Computed values

With HSE, we obtain for Hf$_3$Co$_2$In$_3$ (P$\bar{6}$2m, no. 189) a theoretical band gap of 0.0 eV.